Simulation summary

| compound | system | theory | remark | result |
|---|---|---|---|---|
| gas-phase conversion of TaF5 to Ta(SiCl3)F4 via silylation by SiHCl3 with release of HF | - | transition-state theory with Eckart tunneling on ωB97M-V//ωB97X-D3(BJ) | not checked against measurements | log10 rate constant (cm3 molecule-1 s-1, 100 °C, high-P limit) -39.9; log10 rate constant (cm3 molecule-1 s-1, 200 °C, high-P limit) -34.6; log10 rate constant (cm3 molecule-1 s-1, 300 °C, high-P limit) -31.1; log10 rate constant (cm3 molecule-1 s-1, 400 °C, high-P limit) -28.7 |
| the gas-phase protolysis WOCl4 + CH3OH → WO(CH3O)Cl3 + HCl | - | transition-state theory with Eckart tunneling on CCSD(T)//ωB97X-D3(BJ) | the same calculation in ωB97M-V missed its lab check on rates; its basis overbinds saddles with such heavy atoms, so the barrier is probably too low | log10 rate constant (cm3 molecule-1 s-1, 100 °C, high-P limit) -13.5; log10 rate constant (cm3 molecule-1 s-1, 200 °C, high-P limit) -13.6; log10 rate constant (cm3 molecule-1 s-1, 300 °C, high-P limit) -13.7; log10 rate constant (cm3 molecule-1 s-1, 400 °C, high-P limit) -13.7 |
| gas-phase reaction HfCl4 + SiH(OSiH3)3 → HfHCl3 + SiCl(OSiH3)3 | second reactant: a molecular model of a hydride; surface modeled: silica | transition-state theory with Eckart tunneling on r²SCAN-D4//ωB97X-D3(BJ) | not checked against measurements; another of the model's groups binds in the highest saddle, which may lie too low | log10 rate constant (cm3 molecule-1 s-1, 100 °C, high-P limit) -25.4; log10 rate constant (cm3 molecule-1 s-1, 200 °C, high-P limit) -23.4; log10 rate constant (cm3 molecule-1 s-1, 300 °C, high-P limit) -22.1; log10 rate constant (cm3 molecule-1 s-1, 400 °C, high-P limit) -21.1 |
| gas-phase reaction Mo(cyclo[CH2CHCHCHCHCHCH])(CO)2 + SiH3OH → MoH(cyclo[CH2CHCHCHCHCHCH])(OSiH3)(CO)2 | second reactant: a molecular model of a lone silanol, in its smallest model; surface modeled: silica | transition-state theory with Eckart tunneling on PW6B95-D3(BJ)//ωB97X-D3(BJ) | not checked against measurements | log10 rate constant (cm3 molecule-1 s-1, 100 °C, high-P limit) -16.2; log10 rate constant (cm3 molecule-1 s-1, 200 °C, high-P limit) -16.0; log10 rate constant (cm3 molecule-1 s-1, 300 °C, high-P limit) -15.8; log10 rate constant (cm3 molecule-1 s-1, 400 °C, high-P limit) -15.7 |
| homogeneous gas reaction MoO2Cl2 + Si2H6 → MoO(SiH3O)(SiH3)Cl2 (addition route) | - | transition-state theory with Eckart tunneling on PW6B95-D3(BJ)//ωB97X-D3(BJ) | not checked against measurements; may be far slower at low pressure | log10 rate constant (cm3 molecule-1 s-1, 100 °C, high-P limit) -31.2; log10 rate constant (cm3 molecule-1 s-1, 200 °C, high-P limit) -27.8; log10 rate constant (cm3 molecule-1 s-1, 300 °C, high-P limit) -25.5; log10 rate constant (cm3 molecule-1 s-1, 400 °C, high-P limit) -23.9 |
| protonolysis reaction SnCl4(g) + HI(g) → SnCl3I(g) + HCl(g) | - | transition-state theory with Eckart tunneling on CCSD(T)//ωB97X-D3(BJ) | the same calculation in ωB97M-V missed its lab check on rates; its basis overbinds saddles with such heavy atoms, so the barrier is probably too low | log10 rate constant (cm3 molecule-1 s-1, 100 °C, high-P limit) -23.9; log10 rate constant (cm3 molecule-1 s-1, 200 °C, high-P limit) -21.5; log10 rate constant (cm3 molecule-1 s-1, 300 °C, high-P limit) -20.0; log10 rate constant (cm3 molecule-1 s-1, 400 °C, high-P limit) -18.8 |
| the gas-phase oxidative addition PtCl2(CO) + H2O → PtH(OH)Cl2(CO) | - | transition-state theory with Eckart tunneling on CCSD(T)//ωB97X-D3(BJ) | the same calculation in ωB97M-V missed its lab check on rates; may be far slower at low pressure; the pair may be trapped as a complex; its basis overbinds saddles with such heavy atoms, so the barrier is probably too low | log10 rate constant (cm3 molecule-1 s-1, 100 °C, high-P limit) -24.9; log10 rate constant (cm3 molecule-1 s-1, 200 °C, high-P limit) -22.5; log10 rate constant (cm3 molecule-1 s-1, 300 °C, high-P limit) -20.8; log10 rate constant (cm3 molecule-1 s-1, 400 °C, high-P limit) -19.6 |
| gas-phase silylation WH2Cp2 + SiH2Cl2 → WH(SiHCl2)Cp2 + H2 | - | transition-state theory with Eckart tunneling on ωB97M-V//ωB97X-D3(BJ) | not checked against measurements | log10 rate constant (cm3 molecule-1 s-1, 100 °C, high-P limit) -35.4; log10 rate constant (cm3 molecule-1 s-1, 200 °C, high-P limit) -31.3; log10 rate constant (cm3 molecule-1 s-1, 300 °C, high-P limit) -28.5; log10 rate constant (cm3 molecule-1 s-1, 400 °C, high-P limit) -26.5 |
| gas-phase reaction SiCl(CH3)3 + cyclo[NHSiH2NHSiH2] → Si(CH3)3(NHSiH2NHSiH2Cl) | second reactant: a molecular model of a silazane ring of two Si; surface modeled: silicon nitride | transition-state theory with Eckart tunneling on r²SCAN-D4//ωB97X-D3(BJ) | not checked against measurements; a structure keeps a stray imaginary mode | log10 rate constant (cm3 molecule-1 s-1, 100 °C, high-P limit) -28.5; log10 rate constant (cm3 molecule-1 s-1, 200 °C, high-P limit) -25.8; log10 rate constant (cm3 molecule-1 s-1, 300 °C, high-P limit) -24.0; log10 rate constant (cm3 molecule-1 s-1, 400 °C, high-P limit) -22.7 |
| the gas-phase reaction Ru(EtCp)2 + Si(OH)(NH2)3 → Ru(OSi(NH2)3)(EtCp) + EtCpH | second reactant: a molecular model of a silanol on nitride; surface modeled: silicon nitride; EtCpH: 1-ethylcyclopentadiene | transition-state theory with Eckart tunneling on ωB97M-V//ωB97X-D3(BJ) | not checked against measurements; another of the model's groups binds in the highest saddle, which may lie too low; part of the path wasn't followed, so the barrier may be higher | log10 rate constant (cm3 molecule-1 s-1, 100 °C, high-P limit) -40.1; log10 rate constant (cm3 molecule-1 s-1, 200 °C, high-P limit) -35.1; log10 rate constant (cm3 molecule-1 s-1, 300 °C, high-P limit) -31.8; log10 rate constant (cm3 molecule-1 s-1, 400 °C, high-P limit) -29.5 |
| gas-phase formation of MoOCl2I and SiH2ClI from MoOCl3 and SiH2I2 via ligand exchange | - | transition-state theory with Eckart tunneling on r²SCAN-D4//ωB97X-D3(BJ) | not checked against measurements | log10 rate constant (cm3 molecule-1 s-1, 100 °C, high-P limit) -20.2; log10 rate constant (cm3 molecule-1 s-1, 200 °C, high-P limit) -19.3; log10 rate constant (cm3 molecule-1 s-1, 300 °C, high-P limit) -18.7; log10 rate constant (cm3 molecule-1 s-1, 400 °C, high-P limit) -18.3 |
| protonolysis reaction Rh(CH2CHCH2)3(g) + HCl(g) → Rh(CH2CHCH2)2Cl(g) + CH3CHCH2(g) | - | transition-state theory with Eckart tunneling on r²SCAN-D4//ωB97X-D3(BJ) | the same calculation in ωB97M-V missed its lab check on rates | log10 rate constant (cm3 molecule-1 s-1, 100 °C, high-P limit) -16.3; log10 rate constant (cm3 molecule-1 s-1, 200 °C, high-P limit) -15.7; log10 rate constant (cm3 molecule-1 s-1, 300 °C, high-P limit) -15.4; log10 rate constant (cm3 molecule-1 s-1, 400 °C, high-P limit) -15.1 |
| gas-phase protolysis Mo(CH2CHCH2)Cp(CO)2 + HCOOH → Mo(HCOO)Cp(CO)2 + CH3CHCH2 | - | transition-state theory with Eckart tunneling on ωB97M-V//ωB97X-D3(BJ) | this method missed its lab check on rates; a lower saddle may exist | log10 rate constant (cm3 molecule-1 s-1, 100 °C, high-P limit) -30.5; log10 rate constant (cm3 molecule-1 s-1, 200 °C, high-P limit) -27.1; log10 rate constant (cm3 molecule-1 s-1, 300 °C, high-P limit) -24.8; log10 rate constant (cm3 molecule-1 s-1, 400 °C, high-P limit) -23.2 |
| gas-phase abstraction reaction of H atoms with RuCl4 to give RuCl3 and HCl | - | transition-state theory with Eckart tunneling on ωB97M-V//ωB97X-D3(BJ) | not checked against measurements; in ωB97M-V at 300 °C it's limited by collisions, so only an upper bound; a ground state's spin is unsure; needs a change of spin, so may be far slower; a far lower saddle may exist; overstated, as the saddle lies below the reactants | decadic logarithm of the limiting high-pressure rate constant k∞ in cm³ molecule⁻¹ s⁻¹ at 100 °C on the quartet potential energy surface -8.7; decadic logarithm of the limiting high-pressure rate constant k∞ in cm³ molecule⁻¹ s⁻¹ at 200 °C on the quartet potential energy surface -8.6; decadic logarithm of the limiting high-pressure rate constant k∞ in cm³ molecule⁻¹ s⁻¹ at 300 °C on the quartet potential energy surface -8.6; decadic logarithm of the limiting high-pressure rate constant k∞ in cm³ molecule⁻¹ s⁻¹ at 400 °C on the quartet potential energy surface -8.5 |
| the gas-phase oxidative addition PtCl2(CO) + CH3CH2I → Pt(C2H5)Cl2I(CO) | - | transition-state theory with Eckart tunneling on ωB97M-V//ωB97X-D3(BJ) | this method missed its lab check on rates; may be far slower at low pressure; the pair may be trapped as a complex; backside and radical paths weren't searched | log10 rate constant (cm3 molecule-1 s-1, 100 °C, high-P limit) -16.2; log10 rate constant (cm3 molecule-1 s-1, 200 °C, high-P limit) -15.9; log10 rate constant (cm3 molecule-1 s-1, 300 °C, high-P limit) -15.7; log10 rate constant (cm3 molecule-1 s-1, 400 °C, high-P limit) -15.6 |
| oxidative addition of SiH2Cl2 to Rh(acac)(CO) to form Rh(SiH2Cl)(acac)Cl(CO) in the gas phase | acac: acetylacetonate | transition-state theory with Eckart tunneling on r²SCAN-D4//ωB97X-D3(BJ) | the same calculation in ωB97M-V missed its lab check on rates; in ωB97M-V at 300 °C it's limited by collisions, so only an upper bound; overstated, as the saddle lies below the reactants; may be far slower at low pressure | log10 rate constant (cm3 molecule-1 s-1, 100 °C, high-P limit) -9.6; log10 rate constant (cm3 molecule-1 s-1, 200 °C, high-P limit) -9.5; log10 rate constant (cm3 molecule-1 s-1, 300 °C, high-P limit) -9.5; log10 rate constant (cm3 molecule-1 s-1, 400 °C, high-P limit) -9.5 |
| the gas-phase protolysis MoH2Cp2 + HI → MoH2CpI + CpH | - | transition-state theory with Eckart tunneling on PBE0-D3(BJ)//ωB97X-D3(BJ) | the same calculation in ωB97M-V missed its lab check on rates | log10 rate constant (cm3 molecule-1 s-1, 100 °C, high-P limit) -24.8; log10 rate constant (cm3 molecule-1 s-1, 200 °C, high-P limit) -21.8; log10 rate constant (cm3 molecule-1 s-1, 300 °C, high-P limit) -20.3; log10 rate constant (cm3 molecule-1 s-1, 400 °C, high-P limit) -19.2 |
| gas-phase formation of SiH2ClN(CH3)2 and AlH(CH3)2 from SiH3N(CH3)2 and Al(CH3)2Cl via ligand exchange | - | transition-state theory with Eckart tunneling on PW6B95-D3(BJ)//ωB97X-D3(BJ) | not checked against measurements | log10 rate constant (cm3 molecule-1 s-1, 100 °C, high-P limit) -20.9; log10 rate constant (cm3 molecule-1 s-1, 200 °C, high-P limit) -19.9; log10 rate constant (cm3 molecule-1 s-1, 300 °C, high-P limit) -19.2; log10 rate constant (cm3 molecule-1 s-1, 400 °C, high-P limit) -18.6 |
| gas-phase abstraction reaction of H atoms with SnCl4 to give SnCl3 and HCl | - | transition-state theory with Eckart tunneling on ωB97M-V//ωB97X-D3(BJ) | - | log10 rate constant (cm3 molecule-1 s-1, 100 °C, high-P limit) -14.6; log10 rate constant (cm3 molecule-1 s-1, 200 °C, high-P limit) -13.6; log10 rate constant (cm3 molecule-1 s-1, 300 °C, high-P limit) -13.0; log10 rate constant (cm3 molecule-1 s-1, 400 °C, high-P limit) -12.5 |
| gas-phase formation of ZrHCl3 and SiH3SiH2Cl from ZrCl4 and Si2H6 via ligand exchange | - | transition-state theory with Eckart tunneling on PW6B95-D3(BJ)//ωB97X-D3(BJ) | not checked against measurements | log10 rate constant (cm3 molecule-1 s-1, 100 °C, high-P limit) -28.7; log10 rate constant (cm3 molecule-1 s-1, 200 °C, high-P limit) -25.7; log10 rate constant (cm3 molecule-1 s-1, 300 °C, high-P limit) -23.7; log10 rate constant (cm3 molecule-1 s-1, 400 °C, high-P limit) -22.2 |
| gas-phase oxidative addition Pt(acac)2 + HCl → PtH(acac)2Cl | acac: acetylacetonate | transition-state theory with Eckart tunneling on ωB97M-V//ωB97X-D3(BJ) | this method missed its lab check on rates; a far lower saddle may exist; may be far slower at low pressure | log10 rate constant (cm3 molecule-1 s-1, 100 °C, high-P limit) -52.8; log10 rate constant (cm3 molecule-1 s-1, 200 °C, high-P limit) -44.3; log10 rate constant (cm3 molecule-1 s-1, 300 °C, high-P limit) -38.7; log10 rate constant (cm3 molecule-1 s-1, 400 °C, high-P limit) -34.8 |
| homogeneous gas reaction MoO2Cl2 + NH3 → MoO(NH2)(OH)Cl2 (addition route) | - | transition-state theory with Eckart tunneling on r²SCAN-D4//ωB97X-D3(BJ) | not checked against measurements; may be far slower at low pressure | log10 rate constant (cm3 molecule-1 s-1, 100 °C, high-P limit) -25.2; log10 rate constant (cm3 molecule-1 s-1, 200 °C, high-P limit) -22.8; log10 rate constant (cm3 molecule-1 s-1, 300 °C, high-P limit) -21.2; log10 rate constant (cm3 molecule-1 s-1, 400 °C, high-P limit) -20.0 |
| gas-phase silylation Cu(dmap)2 + SiH4 → Cu(SiH3)(dmap) + Hdmap | Hdmap: 1-dimethylamino-2-propanol, dmap: 1-dimethylamino-2-propoxide | transition-state theory with Eckart tunneling on ωB97M-V//ωB97X-D3(BJ) | not checked against measurements | log10 rate constant (cm3 molecule-1 s-1, 100 °C, high-P limit) -26.7; log10 rate constant (cm3 molecule-1 s-1, 200 °C, high-P limit) -23.8; log10 rate constant (cm3 molecule-1 s-1, 300 °C, high-P limit) -21.9; log10 rate constant (cm3 molecule-1 s-1, 400 °C, high-P limit) -20.5 |
| gas-phase formation of TiBr3Cl and BBrCl2 from TiBr4 and BCl3 via ligand exchange | - | transition-state theory with Eckart tunneling on r²SCAN-D4//ωB97X-D3(BJ) | not checked against measurements | log10 rate constant (cm3 molecule-1 s-1, 100 °C, high-P limit) -21.5; log10 rate constant (cm3 molecule-1 s-1, 200 °C, high-P limit) -19.9; log10 rate constant (cm3 molecule-1 s-1, 300 °C, high-P limit) -18.9; log10 rate constant (cm3 molecule-1 s-1, 400 °C, high-P limit) -18.1 |
| gas-phase reaction Si(CH3)3(OCH3) + cyclo[OSiH2OSiH2OSiH2] → Si(CH3)3(OSiH2OSiH2OSiH2OCH3) | second reactant: a molecular model of a siloxane ring of three Si; surface modeled: silica | transition-state theory with Eckart tunneling on r²SCAN-D4//ωB97X-D3(BJ) | not checked against measurements | log10 rate constant (cm3 molecule-1 s-1, 100 °C, high-P limit) -30.3; log10 rate constant (cm3 molecule-1 s-1, 200 °C, high-P limit) -27.3; log10 rate constant (cm3 molecule-1 s-1, 300 °C, high-P limit) -25.4; log10 rate constant (cm3 molecule-1 s-1, 400 °C, high-P limit) -23.9 |
| gas-phase formation of SiH(CH3)3 and SiH3SiH2Cl from SiCl(CH3)3 and Si2H6 via ligand exchange | - | transition-state theory with Eckart tunneling on ωB97M-V//ωB97X-D3(BJ) | not checked against measurements | log10 rate constant (cm3 molecule-1 s-1, 100 °C, high-P limit) -40.0; log10 rate constant (cm3 molecule-1 s-1, 200 °C, high-P limit) -34.5; log10 rate constant (cm3 molecule-1 s-1, 300 °C, high-P limit) -31.0; log10 rate constant (cm3 molecule-1 s-1, 400 °C, high-P limit) -28.4 |
| gas-phase reaction Si(CH3)2(N(CH3)2)2 + Si(OH)(NH2)3 → Si(CH3)2(N(CH3)2)(OSi(NH2)3) + HN(CH3)2 | second reactant: a molecular model of a silanol on nitride; surface modeled: silicon nitride | transition-state theory with Eckart tunneling on PBE0-D3(BJ)//ωB97X-D3(BJ) | not checked against measurements; part of the path wasn't followed, so the barrier may be higher | log10 rate constant (cm3 molecule-1 s-1, 100 °C, high-P limit) -25.5; log10 rate constant (cm3 molecule-1 s-1, 200 °C, high-P limit) -23.8; log10 rate constant (cm3 molecule-1 s-1, 300 °C, high-P limit) -22.6; log10 rate constant (cm3 molecule-1 s-1, 400 °C, high-P limit) -21.8 |
| the gas-phase silylation SiH2Cl2 + SiHCl3 → SiHCl2SiCl3 + H2 | - | transition-state theory with Eckart tunneling on ωB97M-V//ωB97X-D3(BJ) | not checked against measurements | log10 rate constant (cm3 molecule-1 s-1, 100 °C, high-P limit) -53.2; log10 rate constant (cm3 molecule-1 s-1, 200 °C, high-P limit) -45.0; log10 rate constant (cm3 molecule-1 s-1, 300 °C, high-P limit) -39.7; log10 rate constant (cm3 molecule-1 s-1, 400 °C, high-P limit) -35.8 |
| protonolysis reaction TaCl5(g) + H2O2(g) → Ta(OOH)Cl4(g) + HCl(g) | - | transition-state theory with Eckart tunneling on r²SCAN-D4//ωB97X-D3(BJ) | the same calculation in ωB97M-V missed its lab check on rates | log10 rate constant (cm3 molecule-1 s-1, 100 °C, high-P limit) -14.1; log10 rate constant (cm3 molecule-1 s-1, 200 °C, high-P limit) -14.1; log10 rate constant (cm3 molecule-1 s-1, 300 °C, high-P limit) -14.0; log10 rate constant (cm3 molecule-1 s-1, 400 °C, high-P limit) -13.9 |
| gas-phase conversion of Ti(CH3)Cl3 to Ti(SiH3)(CH3)Cl2 via silylation by Si2H6 with release of SiH3Cl | - | transition-state theory with Eckart tunneling on PW6B95-D3(BJ)//ωB97X-D3(BJ) | not checked against measurements | log10 rate constant (cm3 molecule-1 s-1, 100 °C, high-P limit) -37.2; log10 rate constant (cm3 molecule-1 s-1, 200 °C, high-P limit) -32.5; log10 rate constant (cm3 molecule-1 s-1, 300 °C, high-P limit) -29.4; log10 rate constant (cm3 molecule-1 s-1, 400 °C, high-P limit) -27.3 |
| gas-phase reaction C6H5NH2 + Si(NH2)4 → NH3 + Si(NH2)3(NHC6H5) | second reactant: a molecular model of an amino group; surface modeled: silicon nitride | transition-state theory with Eckart tunneling on ωB97M-V//ωB97X-D3(BJ) | not checked against measurements | log10 rate constant (cm3 molecule-1 s-1, 100 °C, high-P limit) -31.1; log10 rate constant (cm3 molecule-1 s-1, 200 °C, high-P limit) -27.9; log10 rate constant (cm3 molecule-1 s-1, 300 °C, high-P limit) -25.7; log10 rate constant (cm3 molecule-1 s-1, 400 °C, high-P limit) -24.2 |
| gas-phase conversion of SiF4 to SiH3SiF3 via silylation by Si2H6 with release of SiH3F | - | transition-state theory with Eckart tunneling on ωB97M-V//ωB97X-D3(BJ) | not checked against measurements | log10 rate constant (cm3 molecule-1 s-1, 100 °C, high-P limit) -46.5; log10 rate constant (cm3 molecule-1 s-1, 200 °C, high-P limit) -39.6; log10 rate constant (cm3 molecule-1 s-1, 300 °C, high-P limit) -35.0; log10 rate constant (cm3 molecule-1 s-1, 400 °C, high-P limit) -31.8 |